When the rocksalt CsCl(001) surface [Fm-3m, No. 225] (thickness t = 6.9 Å) is calculated with r2SCAN+D3(BJ) (remark: doubtful: it includes the strain energy of another functional's geometry), the surface formation energy is 0.15 J/m2.